DFT results

gas-phase proton-transfer reaction SiHCl3 + H2O2 → SiHCl2OOH + HCl
functional: transition-state theory with Eckart tunneling on PW6B95-D3(BJ)//ωB97X-D3(BJ)
remark: the same calculation in ωB97M-V missed its lab check on rates
log10(k∞/cm³ molecule⁻¹ s⁻¹) at 100 °C: -26.0
log10(k∞/cm³ molecule⁻¹ s⁻¹) at 200 °C: -23.5
log10(k∞/cm³ molecule⁻¹ s⁻¹) at 300 °C: -21.8
log10(k∞/cm³ molecule⁻¹ s⁻¹) at 400 °C: -20.6

amorphous 4:2:3 indium-gallium-zinc oxide, O atom (bonded to 3 In and 1 Zn; 3.05 Å from the defect) at interstitial H (charge +1; as a hydroxyl; nearest metals Zn at 2.3 Å, In at 2.6 Å, In at 2.6 Å, Zn at 2.6 Å and In at 3.0 Å)
functional: r²SCAN
remark: such values missed their lab check; a learned potential made the glass; the structure isn't a minimum in HSE06; includes a lasting rearrangement of the glass
¹⁷O quadrupolar coupling constant C_Q: 3.55 MHz
EFG asymmetry parameter η: 0.12